Calculated properties

* NiAl5 [P4/mmm]: r²SCAN+rVV10 density of states within about 0.2 eV of the Fermi level 0.357 states/eV per atom
* PtCu3 [#139], (100) face, 3.7 Å thick film: LDA density of states within about 0.2 eV of the Fermi level 0.502 states/eV per atom
* Pt3Cu2 [#164], (10-10) face, 9.4 Å thick film: LDA density of states within about 0.2 eV of the Fermi level 0.986 states/eV per atom
* Hf2TaSe6 [#148], 2D sheet, thickness 1 layer: HSEsol (remark: doubtful) density of states within about 0.2 eV of the Fermi level 0.359 states/eV per atom
* CaScTiPt2 [I-4m2]: r²SCAN-L density of states within about 0.2 eV of the Fermi level 0.864 states/eV per atom
* Pt4Sn [#87], (110) face, 8.9 Å thick film: MS0 density of states within about 0.2 eV of the Fermi level 0.815 states/eV per atom
* CuTiGe [#186], (11-20) face, 4.1 Å thick film: PBEsol density of states within about 0.2 eV of the Fermi level 0.995 states/eV per atom
* LaAu6 [C2/c], (100) surface, 7.7 Å film: r²SCAN+SOC (remark: doubtful) density of states within about 0.2 eV of the Fermi level 0.275 states/eV per atom
* IrAl3 [#194], (0001) face, 15.5 Å thick film: HSE06 density of states within about 0.2 eV of the Fermi level 0.374 states/eV per atom
* Cr5Ir [#123], (110) face, 4.0 Å thick film: PBEsol (remark: doubtful) density of states within about 0.2 eV of the Fermi level 1.148 states/eV per atom, spin polarisation near the Fermi level 25.20 %, largest spin moment on one atom 1.507 μB
* PdNiCu2 [#166], (11-20) face, 7.8 Å thick film: HSEsol density of states within about 0.2 eV of the Fermi level 0.229 states/eV per atom, spin polarisation near the Fermi level 9.48 %, largest spin moment on one atom 0.958 μB
* Heusler TaCo2Al, (110) face, 4.2 Å thick film: HSE06 density of states within about 0.2 eV of the Fermi level 0.218 states/eV per atom, spin polarisation near the Fermi level -70.02 %, largest spin moment on one atom 1.566 μB
* Pd8SbP2 [C2/m], (100) surface, 10.6 Å film: LDA (remark: doubtful) density of states within about 0.2 eV of the Fermi level 0.401 states/eV per atom
* PtCuAl [F-43m]: vdW-DF3-opt1 density of states within about 0.2 eV of the Fermi level 0.354 states/eV per atom, mean Fermi velocity 8.722 10⁵ m/s
* NiHfAs2 [#62], (001) face, 19.4 Å thick film: HSE06 density of states within about 0.2 eV of the Fermi level 0.310 states/eV per atom
* Ti3WRu2, thin film exposing the (110) face, ~9 Å thick, outermost Ru replaced by Pt: r²SCAN density of states within about 0.2 eV of the Fermi level 0.918 states/eV per atom
* MnP-type NiSi [Pnma], (001) surface, 13.8 Å film: HSEsol density of states within about 0.2 eV of the Fermi level 0.260 states/eV per atom
* Sc2TiB6 [#191], (10-10) face, 18.5 Å thick film: r²SCAN+D3(BJ)-ATM density of states within about 0.2 eV of the Fermi level 0.298 states/eV per atom
* CoAg [#156], (11-20) face, 8.1 Å thick film: rev-vdW-DF2 density of states within about 0.2 eV of the Fermi level 0.825 states/eV per atom, spin polarisation near the Fermi level -50.31 %, largest spin moment on one atom 1.830 μB
* Li3In2 [#166], (10-11) face, 11.7 Å thick film: r²SCAN density of states within about 0.2 eV of the Fermi level 0.291 states/eV per atom
* Y2PdGe [#11], (110) face, 10.0 Å thick film: r²SCAN density of states within about 0.2 eV of the Fermi level 0.742 states/eV per atom
* La2Rh2Au [#127]: PBEsol density of states within about 0.2 eV of the Fermi level 0.608 states/eV per atom, shear modulus (Hill average) 23.92 GPa, Young's modulus (Hill average) 66.62 GPa, elastic constant C11 136.3 GPa, elastic constant C12 86.67 GPa, elastic constant C13 86.36 GPa
* Ba2Au3 [#166], (11-20) face, 11.9 Å thick film: HSEsol density of states within about 0.2 eV of the Fermi level 0.431 states/eV per atom
* NiCuAl [#63], (010) face, 17.6 Å thick film: HSE06 density of states within about 0.2 eV of the Fermi level 0.308 states/eV per atom